At the DFT (r2SCAN) level, monoclinic OZn<sub>2</sub>Zr<sub>4</sub> in No. 12 shows a cell volume per atom of 17.5 A^3/atom.
At the DFT (r2SCAN) level, the (001) face of monoclinic Dy<sub>2</sub>O<sub>11</sub>Te<sub>4</sub> in No. 15 shows a surface formation energy of 0.30 J/m^2.
According to r²SCAN's bands with HSE06's correction to the gap (with spin-orbit coupling), sulvanite-type Cu3VTe4 in P-43m (temperature: 900, carriers: electrons, doping: 19) has a computed band gap including spin-orbit coupling of 1.01 eV.
According to DFT (r2SCAN), monoclinic BaF<sub>5</sub>La in No. 14 has a modulus of rigidity of 29 GPa and an elastic modulus (E) of 76 GPa.
According to DFT (r2SCAN), cubic BaO<sub>3</sub>Ta in No. 221 has a net magnetic moment μ of 0.00 μ_B/atom.
According to PBEsol+U+V, Mg30FeVO32 in P4/mmm (element: Fe) has an average Hubbard interaction ⟨U⟩ by the linear-response (LR) method of 6.46 eV, a metal–ligand Hubbard ⟨V⟩ (LR) of 0.74 eV and a d-state share of the valence band edge calculated with PBEsol+U+V of 70 %.
According to phonons alone in r²SCAN, at 300 K, hexagonal Al<sub>4</sub>Sr<sub>3</sub>Zn in No. 186 (spin-orbit: if heavy) has a phonon-limited electrical resistivity at 300 K of 42.69 uOhm cm and an electron mean free path λ at 300 K (r2SCAN, with any SOC correction) of 7.4 nm.
According to hybrid DFT (HSE06), CaBe2Te3 in Cc (temperature: 300) has a κ<sub>L</sub> along the highest-κ<sub>L</sub> direction (BTE, HSE06, 300 K) of 2.99 W/mK, an isotropic average of κ<sub>l</sub> at 300 K in the absence of isotopic disorder (HSE06 Boltzmann transport calculation) of 2.59 W/mK, a fraction of the scattering of heat-carrying phonons arising from four-phonon (4ph) processes in an HSE06 Boltzmann transport calculation at 300 K of 4.6 %, a Λ<sub>50</sub> at 300 K (phonon BTE, HSE06) of 61.6 nm, an a-axis lattice thermal conductivity at 300 K (BTE, HSE06) of 2.41 W/mK and a lattice thermal conductivity along the b axis at 300 K from the Boltzmann transport equation with HSE06 of 2.28 W/mK.